Computed values

[r2SCAN] gallium zinc oxide (amorphous, 2 Ga per 1 Zn), O atom (bonded to 2 Ga and 2 Zn; to 2 Ga and 1 Zn without the defect; 2.89 Å from the defect) at an O vacancy holding one H (charge -1; as H on metal; the missing O was bonded to 3 Ga; nearest metals Ga at 1.8 Å, Ga at 2.4 Å, Ga at 2.5 Å, Ga at 2.6 Å and Zn at 3.0 Å) (remark: such values missed their lab check; a learned potential made the glass; metals trap two of the electrons, and in HSE06 such forms are almost never as stable as charge +1): quadrupole coupling C_Q of ¹⁷O = 2.57 MHz, field-gradient asymmetry η = 0.61
[HSE06 on r²SCAN geometries] In-Ga-Zn oxide (amorphous, 1:1:2 metal atomic ratio), O atom (bonded to 2 Ga and 1 Zn at 1.84 to 1.95 Å), defect-free, quenched sample 5 (remark: such values missed their lab check; a learned potential made the glass): quadrupole coupling C_Q of ¹⁷O = 5.38 MHz